Simulation summary

formula, space group, method, result
trigonal Ba3YRu2O9, "P-3m1, No. 164", r2SCAN, site moments (Ru) 1.32 μB
tetragonal Sr4Fe3RuO12, "P4/mmm, No. 123", r2SCAN+U, site moments (Ru) -1.36 μB
hexagonal ordered GdBeGe0.5Si0.5, "P-6m2, No. 187", r2SCAN, site moments (Gd) 7.22 μB; site moments (Ge) -0.05 μB; site moments (Si) -0.06 μB
tetragonal Rb4RhAsCl12, "P4/mmm, No. 123", r2SCAN+rVV10, site moments (Rh) 0.16 μB
NbNiZn2, P4/mmm, r2SCAN, site moments (Ni) 0.15 μB
monoclinic MnIBr2, "Cm, No. 8", r2SCAN+U+rVV10, site moments (Mn) 4.20 μB; site moments (I) -0.26 μB
ZnNiMnO4, P4122, r2SCAN+U, site moments (Ni) -1.67 μB; site moments (Mn) 2.62 μB
triclinic C12H10Eu2O16, "P-1, No. 2", r2SCAN+rVV10, site moments (Eu) 5.97 μB
monoclinic Ni4Rh2Pt3, "C2/m, No. 12", r2SCAN, site moments (Rh) 0.78 μB
tetragonal Co2AlSi, "P4/mmm, No. 123", r2SCAN, site moments (Co) 0.74 μB
monoclinic NaCrGeSe3, "P21/m, No. 11", r2SCAN+rVV10, site moments (Cr) 2.93 μB
trigonal Y4ZrSi3, "P-31m, No. 162", r2SCAN, site moments (Zr) 0.08 μB
hexagonal YMn3B2, "P6/mmm, No. 191", r2SCAN, site moments (Y) -0.21 μB; site moments (Mn) 2.39 μB; site moments (B) -0.24 μB
tetragonal La2Mg, "I4/mmm, No. 139", r2SCAN, site moments (Mg) -0.07 μB; site moments (La) 0.21 μB
HfTiMn2, Fm-3m, r2SCAN, site moments (Hf) -0.37 μB; site moments (Ti) -1.25 μB; site moments (Mn) 3.03 μB
rhombohedral U3Pt4, "R-3, No. 148", r2SCAN, site moments (U) 2.22 μB
trigonal NaGaUCl6, "P-31c, No. 163", r2SCAN+U, site moments (U) 1.89 μB
cubic Cs2TlYbF6, "Fm-3m, No. 225", r2SCAN, site moments (Yb) 0.95 μB
hexagonal Ti3Co2Au3, "P-62m, No. 189", r2SCAN, site moments (Ti) 0.39 μB; site moments (Co) -0.87 μB
tetragonal Co2FeS4, "P4122, No. 91", r2SCAN, site moments (Fe) 3.58 μB
Li2PaMoO6, P-1, r2SCAN, site moments (Pa) 0.06 μB; site moments (Mo) 0.48 μB
monoclinic GaAlCrF6, "C2, No. 5", r2SCAN+U, site moments (Cr) 3.14 μB
trigonal Pu3TeCl7, "P3m1, No. 156", r2SCAN+rVV10, site moments (Pu) 4.73 μB; site moments (Te) -0.11 μB
monoclinic FeCo6Si3, "P21/m, No. 11", r2SCAN, site moments (Fe) 3.14 μB
tetragonal AgPt2F11, "I4/mcm, No. 140", r2SCAN, site moments (Ag) 0.22 μB; site moments (Pt) 0.32 μB
monoclinic Rb2Ce2TiS6, "C2/m, No. 12", r2SCAN+rVV10, site moments (Ce) 0.92 μB; site moments (Ti) 0.14 μB
monoclinic Sr2YbMoO6, "P21/c, No. 14", r2SCAN+U, site moments (Yb) 0.81 μB; site moments (Mo) -0.48 μB
Hf2MoO6, P-1, r2SCAN+U, site moments (Mo) 1.15 μB
monoclinic K2PaCl4F2, "C2/m, No. 12", r2SCAN+rVV10, site moments (Pa) 0.76 μB
monoclinic Li2UBr6, "C2/m, No. 12", r2SCAN+U, site moments (U) 1.97 μB
tetragonal AgPuTe2, "P-421m, No. 113", r2SCAN+rVV10, site moments (Pu) 4.93 μB; site moments (Te) -0.08 μB
tetragonal La2Sc4Ge3O2, "I4/mmm, No. 139", r2SCAN, site moments (La) 0.13 μB; site moments (Sc) 0.06 μB